Relaxed structures from a DFT study of these cases:
- bis(N,N'-diisopropylacetamidinato)cobalt adsorbed on methylated amorphous SiO2 (a model of SiOCH), with 2.8 Si-CH3 and 1.4 OH per nm²
- the reaction O-H* + Co(iPr-amd)2 → O-Co(iPr-amd)* + HiPr-amd (Co(iPr-amd)2 = bis(N,N'-diisopropylacetamidinato)cobalt) on methylated amorphous SiO2 (a model of SiOCH), with 2.8 Si-CH3 and 1.4 OH per nm²

They can include metastable forms and reference structures, such as a clean host or a free molecule. Learned potentials proposed many of the starting structures, and made any amorphous part.

A slab (C4H20O56Si29), relaxed in r2SCAN+rVV10 with the first 34 atoms held:
109
Lattice="12.0481 0 0 -0.1842 12.0409 0 0 0 35" pbc="T T F"
H 6.495 8.504 6
H 1.397 2.37 6.221
H 5.891 4.253 6.189
H 11.44 11.547 6.236
O 0.269 11.59 6.618
O 0.771 2.226 6.933
O 8.161 3.645 7.092
H 10.634 4.226 7.212
Si 6.606 3.958 7.436
Si 6.571 8.685 7.449
Si 0.771 0.764 7.654
O 7.192 10.182 7.744
H 2.94 4.14 7.884
Si 9.444 3.98 8.027
O 5.941 2.668 8.148
O 7.549 7.546 8.092
O 5.076 8.57 8.086
O 2.237 0.405 8.21
O 6.488 5.182 8.481
O 9.145 0.083 8.704
O 11.695 0.874 8.784
O 9.067 5.368 8.81
O 3.884 10.753 8.875
O 9.703 2.679 8.951
Si 7.654 6.183 8.968
Si 7.948 10.878 9
Si 3.326 0.06 9.346
Si 10.2 1.178 9.301
Si 4.285 9.267 9.312
O 8.806 9.659 9.647
O 2.968 8.441 9.835
O 6.863 11.426 10.101
O 5.329 9.28 10.562
O 2.308 11.819 10.685
Si 3.014 4.297 9.331
O 3.008 5.892 9.47
O 4.473 1.164 9.663
Si 5.367 2.515 9.67
O 4.383 3.745 9.99
O 1.801 3.595 10.151
O 7.306 6.465 10.515
Si 2.849 7.024 10.581
O 6.538 2.628 10.809
O 10.325 1.085 10.904
Si 9.201 9.481 11.212
O 1.408 6.795 11.294
O 11.728 3.257 11.548
O 10.681 10.029 11.474
O 4.135 7.032 11.583
Si 1.299 3.315 11.668
O 9.018 7.969 11.72
Si 7.092 11.467 11.715
Si 10.469 2.327 11.933
O 9.043 3.151 11.877
Si 4.968 8.401 11.918
Si 7.577 2.412 12.039
Si 7.674 7.092 11.952
Si 2.008 0.295 12.132
O 7.931 0.847 12.064
O 8.18 10.355 12.098
O 1.968 1.929 12.216
O 0.318 11.831 12.334
O 6.408 7.966 12.517
O 1.689 4.574 12.643
O 5.863 11.263 12.743
Si 1.16 6.121 12.756
Si 11.438 10.6 12.778
O 3.972 9.248 12.866
O 8.001 5.963 13.033
O 0.28 9.35 13.277
O 2.736 11.62 13.264
O 10.767 1.803 13.419
O 11.701 6.124 13.361
O 7.067 2.761 13.538
H 9.21 3.891 13.742
O 1.935 7.17 13.744
O 10.419 11.231 13.891
Si 3.354 10.28 13.956
Si 1.136 8.476 14.345
Si 5.965 11.245 14.41
Si 10.314 0.69 14.504
O 9.166 4.28 14.625
Si 8.5 5.773 14.575
H 7.086 9.12 14.664
O 8.775 1.022 14.834
H 8.28 10.404 14.763
O 6.226 0.727 14.927
Si 7.374 1.869 14.91
Si 11.299 6.482 14.94
O 2.258 9.507 14.88
O 4.531 10.712 14.948
O 9.709 6.81 14.953
C 7.27 10.124 15.048
H 6.232 5.459 15.439
O 0.058 7.859 15.38
C 7.097 6.059 15.724
H 6.806 7.11 15.677
H 11.424 4.172 15.781
O 11.141 0.866 15.883
H 11.934 0.345 16.013
H 0.875 5.073 16.081
C 11.832 5.138 16.074
H 7.205 10.093 16.139
C 7.228 2.774 16.496
H 6.31 3.36 16.54
H 8.078 3.42 16.696
H 7.355 5.834 16.759
H 11.512 5.353 17.097
H 7.173 2.017 17.282

A slab (C12CoH36N2O56Si29, net moment 3 μB), relaxed in r2SCAN+rVV10 with the first 34 atoms held:
136
Lattice="12.0481 0 0 -0.1842 12.0409 0 0 0 35" pbc="T T F"
H 6.495 8.504 6
H 1.397 2.37 6.221
H 5.891 4.253 6.189
H 11.44 11.547 6.236
O 0.269 11.59 6.618
O 0.771 2.226 6.933
O 8.161 3.645 7.092
H 10.634 4.226 7.212
Si 6.606 3.958 7.436
Si 6.571 8.685 7.449
Si 0.771 0.764 7.654
O 7.192 10.182 7.744
H 2.94 4.14 7.884
Si 9.444 3.98 8.027
O 5.941 2.668 8.148
O 7.549 7.546 8.092
O 5.076 8.57 8.086
O 2.237 0.405 8.21
O 6.488 5.182 8.481
O 9.145 0.083 8.704
O 11.695 0.874 8.784
O 9.067 5.368 8.81
O 3.884 10.753 8.875
O 9.703 2.679 8.951
Si 7.654 6.183 8.968
Si 7.948 10.878 9
Si 3.326 0.06 9.346
Si 10.2 1.178 9.301
Si 4.285 9.267 9.312
O 8.806 9.659 9.647
O 2.968 8.441 9.835
O 6.863 11.426 10.101
O 5.329 9.28 10.562
O 2.308 11.819 10.685
Si 3.011 4.296 9.331
O 3.011 5.891 9.465
O 4.473 1.164 9.663
Si 5.365 2.516 9.669
O 4.38 3.745 9.99
O 1.8 3.595 10.151
O 7.308 6.463 10.517
Si 2.849 7.022 10.576
O 6.537 2.64 10.803
O 10.322 1.086 10.903
Si 9.203 9.486 11.215
O 1.406 6.788 11.283
O 11.728 3.252 11.546
O 10.68 10.028 11.496
O 4.134 7.031 11.581
Si 1.298 3.309 11.668
O 9.018 7.972 11.72
Si 7.093 11.472 11.712
Si 10.466 2.324 11.938
O 9.041 3.157 11.876
Si 4.97 8.398 11.916
O 7.923 0.855 12.05
Si 7.575 2.421 12.032
Si 7.677 7.093 11.952
Si 2 0.29 12.131
O 8.173 10.355 12.097
O 1.973 1.924 12.217
O 0.313 11.83 12.334
O 6.408 7.963 12.518
O 1.693 4.57 12.642
Si 1.162 6.116 12.746
O 5.861 11.271 12.741
Si 11.425 10.614 12.805
O 3.981 9.245 12.871
O 8.009 5.969 13.038
O 0.272 9.363 13.31
O 2.732 11.607 13.26
O 10.757 1.813 13.423
O 11.703 6.117 13.352
O 7.05 2.766 13.529
H 9.221 3.879 13.746
O 1.936 7.17 13.73
O 10.404 11.246 13.903
Si 3.352 10.274 13.956
Si 1.139 8.471 14.347
Si 5.964 11.258 14.403
Si 10.315 0.712 14.538
O 9.165 4.272 14.627
Si 8.509 5.768 14.576
H 7.053 9.126 14.721
H 8.274 10.394 14.72
O 8.735 0.989 14.774
O 6.196 0.739 14.929
H 3.241 1.56 14.925
Si 7.368 1.864 14.89
Si 11.313 6.455 14.934
O 2.277 9.482 14.892
O 4.531 10.714 14.948
O 9.725 6.793 14.968
C 7.27 10.143 15.053
H 6.229 5.491 15.427
O 0.082 7.823 15.387
H 11.46 4.128 15.736
C 7.11 6.058 15.732
H 6.848 7.118 15.717
H 4.184 2.792 15.767
O 11.113 0.918 15.886
C 3.341 2.107 15.862
H 2.432 2.696 16.018
C 11.855 5.095 16.049
H 0.899 5.045 16.055
H 7.247 10.161 16.146
C 7.268 2.764 16.488
H 6.41 3.434 16.533
H 8.172 3.33 16.698
H 4.422 0.53 16.817
H 7.362 5.792 16.759
Co 0.439 0.326 16.883
H 10.816 9.408 16.901
C 3.543 1.15 17.028
N 2.365 0.314 17.143
H 11.529 5.285 17.075
H 7.14 2.007 17.265
H 4.123 10.47 17.356
C 2.134 11.138 17.687
H 0.954 8.649 17.84
N 0.866 10.739 17.782
C 10.977 9.327 17.976
C 3.331 10.343 18.093
H 3.087 9.286 18.176
C 3.776 1.915 18.332
H 4.662 2.549 18.256
H 10.597 8.359 18.307
C 0.405 9.474 18.319
H 2.913 2.55 18.548
H 10.403 10.113 18.474
H 3.705 10.688 19.06
H 3.913 1.234 19.174
C 0.611 9.397 19.832
H 1.663 9.483 20.106
H 0.235 8.449 20.223
H 0.067 10.21 20.319

A slab (C20CoH54N4O56Si29, net moment 1 μB), relaxed in r2SCAN+rVV10 with the first 34 atoms held:
164
Lattice="12.0481 0 0 -0.1842 12.0409 0 0 0 35" pbc="T T F"
H 6.495 8.504 6
H 1.397 2.37 6.221
H 5.891 4.253 6.189
H 11.44 11.547 6.236
O 0.269 11.591 6.618
O 0.771 2.226 6.933
O 8.161 3.645 7.092
H 10.633 4.226 7.212
Si 6.606 3.958 7.436
Si 6.571 8.685 7.449
Si 0.771 0.764 7.654
O 7.192 10.182 7.743
H 2.94 4.14 7.884
Si 9.444 3.98 8.027
O 5.941 2.668 8.147
O 7.549 7.546 8.092
O 5.076 8.57 8.086
O 2.237 0.405 8.21
O 6.488 5.182 8.481
O 9.145 0.083 8.704
O 11.695 0.874 8.784
O 9.067 5.368 8.81
O 3.884 10.753 8.875
O 9.703 2.679 8.951
Si 7.654 6.183 8.968
Si 7.948 10.878 9.001
Si 3.326 0.06 9.346
Si 10.2 1.178 9.301
Si 4.285 9.267 9.312
O 8.806 9.659 9.647
O 2.968 8.441 9.835
O 6.863 11.426 10.101
O 5.329 9.28 10.562
O 2.308 11.819 10.685
Si 3.016 4.296 9.33
O 3.021 5.892 9.459
O 4.473 1.162 9.66
Si 5.366 2.512 9.668
O 4.384 3.743 9.991
O 1.802 3.599 10.15
O 7.307 6.462 10.517
Si 2.856 7.02 10.572
O 6.535 2.619 10.807
O 10.328 1.09 10.903
Si 9.202 9.483 11.215
O 1.412 6.788 11.275
O 11.724 3.266 11.541
O 10.671 10.043 11.5
O 4.141 7.027 11.576
Si 1.296 3.313 11.666
O 9.024 7.967 11.716
Si 7.092 11.467 11.715
Si 10.461 2.338 11.925
O 9.032 3.16 11.863
Si 4.973 8.395 11.914
Si 7.578 2.406 12.032
Si 7.679 7.092 11.951
Si 2.004 0.289 12.136
O 7.943 0.843 12.059
O 8.162 10.339 12.098
O 1.958 1.924 12.212
O 0.324 11.811 12.366
O 6.412 7.963 12.517
O 1.693 4.573 12.64
Si 1.164 6.121 12.738
O 5.862 11.281 12.748
Si 11.413 10.608 12.822
O 3.983 9.243 12.863
O 8.005 5.967 13.039
O 11.698 6.125 13.324
O 0.211 9.335 13.343
O 2.759 11.621 13.252
O 10.74 1.829 13.413
O 7.06 2.745 13.532
H 9.196 3.877 13.749
O 1.931 7.174 13.727
Si 3.355 10.275 13.945
O 10.377 11.256 13.905
Si 1.124 8.466 14.363
Si 5.964 11.25 14.411
Si 10.325 0.726 14.524
O 9.138 4.265 14.632
Si 8.5 5.77 14.578
H 7.064 9.121 14.73
H 8.278 10.395 14.731
O 8.765 1.016 14.856
Si 7.369 1.867 14.911
Si 11.316 6.43 14.913
O 2.259 9.499 14.858
O 4.533 10.699 14.946
O 6.212 0.727 14.951
O 9.731 6.78 14.961
C 7.274 10.141 15.059
H 2.004 1.556 15.319
H 3.751 1.857 15.337
O 0.092 7.777 15.406
H 6.226 5.517 15.462
H 11.469 4.061 15.567
C 7.111 6.091 15.737
H 6.85 7.15 15.689
O 11.283 1.004 15.768
C 2.849 1.828 15.952
H 0.883 4.962 16.004
C 11.839 5.008 15.962
H 7.243 10.165 16.151
H 2.674 2.836 16.334
H 3.769 8.064 16.41
C 7.188 2.812 16.474
H 6.251 3.371 16.487
H 10.138 9.349 16.537
H 11.313 0.54 16.635
H 3.241 11.94 16.591
H 8.015 3.49 16.661
H 7.37 5.862 16.772
H 11.473 5.118 16.985
C 3.031 0.797 17.07
H 7.148 2.083 17.286
H 5.242 8.397 17.324
C 4.173 8.192 17.415
H 8.826 8.532 17.4
C 9.748 9.105 17.527
H 5.03 1.368 17.63
H 1.828 6.582 17.562
H 3.852 10.27 17.628
N 1.772 0.364 17.655
H 10.966 7.387 17.749
H 9.576 1.8 17.892
H 4.066 7.253 17.961
N 2.056 9.417 18.019
H 9.511 10.038 18.042
H 9.105 0.115 18.11
C 4.06 1.23 18.11
H 1.758 3.026 18.117
C 3.5 9.366 18.132
Co 0.742 10.793 18.125
C 0.828 1.096 18.219
H 0.005 3.065 18.346
C 10.772 8.306 18.319
C 1.168 8.481 18.304
N 11.791 0.328 18.417
N -0.036 9.057 18.411
C 1.443 7.017 18.485
C 9.445 1.012 18.635
H 3.783 2.171 18.592
C 0.923 2.539 18.61
H 0.543 6.479 18.774
H 4.164 0.468 18.885
H 8.664 1.318 19.335
H 2.195 6.867 19.261
C 10.757 0.74 19.366
H 9.306 7.323 19.584
C 3.941 9.453 19.595
H 1.067 2.633 19.69
C 10.232 7.896 19.689
H 5.027 9.556 19.671
H 11.063 1.673 19.853
H 10.063 10.794 20.018
H 3.648 8.554 20.144
H 3.473 10.311 20.08
H 10.957 7.284 20.23
H 10.022 8.773 20.302
C 10.405 11.731 20.455
H 11.355 11.535 20.956
H 9.856 0.014 21.197
